First-principles data

At the r2SCAN level, an O atom (of a hydroxyl; neighbours Ga at 1.88 Å (which has 4 O), In at 2.14 Å (5 O); H at 1.002 Å; 1.0 Å from the defect) at interstitial H (charge -1; as a hydroxyl; nearest metals Ga at 2.4 Å, Zn at 2.7 Å, In at 2.7 Å, In at 2.9 Å and Ga at 2.9 Å) in amorphous InGaZnO4 of low density (4.75 g/cm³) (remark: not checked against measurements; a learned potential made the glass; it may ionize in a larger cell; metals trap two of the electrons, and in HSE06 such forms are almost never as stable as charge +1; without the cell's charged background, about 0.2 eV higher per unit of positive charge; with the core hole its sign may differ) shows an O 1s binding energy shift without final-state effects, relative to the O average in the defect-free film of 0.07 eV and an initial-state O 1s core-level shift (CLS) from the same atom's binding energy in the pristine structure of 0.37 eV.